When Ca2InSi (P2_1/m) is calculated with r²SCAN, the product of resistivity and electron mean free path along the least favourable axis is 79.4 ×10⁻¹⁶ Ω m². We ran r²SCAN on NiRh3Zn4 (P4/mmm) and found that its product of resistivity and electron mean free path along the least favourable axis is 16.2 ×10⁻¹⁶ Ω m². When Zr3C2S (P63/mmc) is calculated with r²SCAN, the product of resistivity and electron mean free path along the least favourable axis is 47.0 ×10⁻¹⁶ Ω m². When Cu3Au2 (Immm) is calculated with r²SCAN, the product of resistivity and electron mean free path along the least favourable axis is 9.74 ×10⁻¹⁶ Ω m².